| crystal | symmetry | system | method | remark | result |
|---|---|---|---|---|---|
| Sr2CuGaO3S | #129 | point defect V(S) | DD-RSH-CAM | further charges may be stable | transition level above valence band (+2/+1) 1.20 eV; transition level below conduction band (+2/+1) 1.89 eV; transition level above valence band (+1/0) 1.24 eV; transition level below conduction band (+1/0) 1.85 eV |
| (001) Hf2N2S surface | #71 | top layer a half-occupied layer of S, then Hf, from the bulk band edges | HSE06 | - | ionization potential 6.99 eV |